At the DFT (r2SCAN) level, tetragonal Ge4 Ir3 Y2 Zn1 (P-4m2, tetragonal) shows a colour CIELAB (L*) of 73, a colour CIELAB (a*) of 5, a colour CIELAB (b*) of 8 and a colour CIELAB (C*) of 10. According to r2SCAN+rVV10, triclinic As2 F12 Mg1 (P-1, triclinic) has a quadrupole coupling size (As) of 26.8 MHz and a highest NQR line (As) of 13.5 MHz. According to DFT (r2SCAN), double perovskite Sr2GdNbO6 has a quadrupole coupling size (Gd) of 108 MHz, a highest NQR line (Gd) of 54.7 MHz, a field gradient Vzz (Nb) of 1.53 ×10²¹ V/m², a field gradient's asymmetry (Nb) of 0.73, a quadrupole coupling size (Nb) of 11.9 MHz and a highest NQR line (Nb) of 1.89 MHz. At the hybrid DFT (HSE06) level, tetragonal Cr1 F3 K1 (P4/mmm, tetragonal) shows a calculated band gap of 3.71 eV. At the r2SCAN+U level, rhombohedral Co1 O6 Sc2 Sn1 (R3, rhombohedral) shows an energy above hull of 44 meV/atom, a density of 5.21 g/cm³ and a formation energy with spin-orbit coupling of -2.764 eV/atom. According to DFT (r2SCAN), monoclinic As6 Fe1 Rh1 (C2/m, monoclinic) has a log moment slope with log volume of 2.47 and a hydrostatic bulk modulus of 115 GPa. According to hybrid DFT (HSE06), HgS (Fddd) has a calculated least direct gap of 1.25 eV, a calculated band gap with spin-orbit coupling of 1.25 eV and a calculated least direct gap with spin-orbit coupling of 1.25 eV. Experiment gives HgS (hexagonal, P3121) a band gap of 2.0 eV (300 K). Experiment gives HgS (trigonal) a band gap of 2.0 eV (approximate value). According to DFT (r2SCAN), tetragonal Ru3 Ta2 Zn1 (P4/mmm, tetragonal) has a quadrupole coupling size (Zn) of 5.40 MHz and a highest NQR line (Zn) of 1.62 MHz. According to r2SCAN+rVV10, orthorhombic Al1 F5 In2 (Cmcm, orthorhombic) has a formation energy of -2.81 eV per atom. According to DFT (r2SCAN), La3Ga3Ge2 (Cmcm) has a plasma frequency of 2.47 eV, a rms Fermi velocity of 3.44 ×10⁵ m/s, a resistivity times mean free path of 30.3 ×10⁻¹⁶ Ω m², a lowest plasma frequency of 2.32 eV, a highest plasma frequency of 2.58 eV and a resistivity times mean free path along best axis of 28.7 ×10⁻¹⁶ Ω m². At the DFT (r2SCAN) level, monoclinic N5 O2 Zr5 (C2/m, monoclinic) shows an electrons per atom (filled shells, Zr 4d) of 2.0, a band centre from the Fermi level (filled shells, Zr 4d) of -4.71 eV, an electrons per atom (filled shells, O 2p) of 4.9, a band centre from the Fermi level (filled shells, O 2p) of -5.96 eV, an electrons per atom (filled shells, N 2p) of 4.1 and a band centre from the Fermi level (filled shells, N 2p) of -4.03 eV. At the DFT (r2SCAN) level, LaSc3S6 (P21/m) shows a volume of 21.2 Å³ per atom. According to r2SCAN+U, triclinic Fe1 Li2 O14 P4 V1 (P1, triclinic) has a formation energy of -2.49 eV per atom. At the r2SCAN+U level, trigonal Cl6 Cs1 Pu1 Sn1 (P312, trigonal) shows a calculated band gap of 2.05 eV. According to DFT (r2SCAN), Ba3Pd2Au3 (Cmcm) has a formation energy of -0.73 eV per atom. At the DFT (r2SCAN) level, hexagonal Er1 Ge6 Mn6 (P6/mmm, hexagonal) shows a volume of 14.4 Å³ per atom. According to DFT (r2SCAN), tetragonal Fe1 Mg1 P2 Ru1 (I-4m2, tetragonal) has a largest spin moment within a sphere of 1.18 μB. At the r2SCAN+rVV10 level, monoclinic In1 P1 S4 (P2_1/c, monoclinic) shows an electrons per atom (filled shells, In 5s) of 0.9, a band centre from the valence band top (filled shells, In 5s) of -6.07 eV, an electrons per atom (filled shells, In 5p) of 1.5, an electrons per atom (filled shells, P 3p) of 2.8, an electrons per atom (filled shells, S 3p) of 4.5 and a band centre from the valence band top (filled shells, S 3p) of -2.37 eV. At the DFT (r2SCAN) level, monoclinic C3 S6 Ta6 Zr1 (C2/m, monoclinic) shows a states at Fermi level with spin-orbit coupling of 0.33 per eV per atom and a cohesive energy with spin-orbit coupling of 6.82 eV/atom. At the DFT (r2SCAN) level, TmRhIn (P-62m) shows a resistivity times mean free path along worst axis of 25.7 ×10⁻¹⁶ Ω m². According to DFT (r2SCAN), CuZn2Ga (Cmcm) has an interband ε2 (3 eV) of 16 and an interband ε2 (5 eV) of 4.3. According to r2SCAN+U shifted to the HSE06 gap, monoclinic Br1 O2 Sb1 V1 (P2_1/m, monoclinic) has a refractive index at 589 nm (at 27° from a) of 2.15, a refractive index at 589 nm (along b) of 2.22 and a refractive index at 589 nm (at 10° from c) of 2.28. According to DFT (r2SCAN), Sc4SnC2S (P-6m2) has a mean Bader charge (Sc) of 1.71 e, a mean Bader charge (Sn) of -1.05 e, a mean Bader charge (C) of -2.21 e and a mean Bader charge (S) of -1.39 e. At the DFT (r2SCAN) level, tetragonal As1 Mn1 Pt5 (P4/mmm, tetragonal) shows a sizes of spin moments (with spin-orbit coupling, Mn) of 4.18 μB, a sizes of spin moments (with spin-orbit coupling, Pt) of 0.10 μB and a net spin moment (with spin-orbit coupling) of 4.65 μB per formula unit.